The recoil ejection of H from the surface of HBr/Si(100) at a coverage of 5.1 HBr per nm² (starting from the clean p(2×2) buckled-dimer surface) (3.932 eV H recoil perpendicular to and away from the surface, site 1.07 Å below the outermost atom, 1 H–Si surface bond, cell area 1.18 nm², 0 K, one run) was studied in r2SCAN molecular dynamics, where its normal component of the H kinetic energy after 84.98 fs equals 0.09 eV and its normal component of the H kinetic energy after 96.96 fs equals 0.08 eV.

Within r2SCAN molecular dynamics, the recoil ejection of H from the surface of initially bare Cu(111), then modified (added H: 9.1 per nm²) (kick along the outward normal to the H atom, which has 3 H-Cu bonds to the surface and is outermost, 0.66 nm² cell at 0 K, one trajectory after a recoil of 2.72 eV) is found to have a normal component of the H kinetic energy after 2.44 fs of 2.18 eV, a normal component of the H kinetic energy after 5.41 fs of 1.16 eV, a normal component of the H kinetic energy after 9.9 fs of 0.43 eV and a normal component of the H kinetic energy after 15.67 fs of 0.21 eV.